| crystal | system | method | remark | new Ge-F bond length in the product [Å] | new Si-H bond length in the product [Å] |
|---|---|---|---|---|---|
| dimerized Si0.5Ge0.5(100)-(2×1) with all dimer atoms singly capped by hydrogen | etch step (*Ge)(*Si)(*SiH)GeH + HF(g) → (*Ge)(*Si)GeHF + *SiH2 (HF breaking the Ge-Si dimer bond), at the Ge that starts bonded to H at 1.54, Si at 2.40, Si at 2.46 and Ge at 2.44 Å, whose 2.46 Å bond breaks, 1.22 nm² cell | r2SCAN+rVV10 | one random arrangement of the alloy | 1.77 | 1.48 |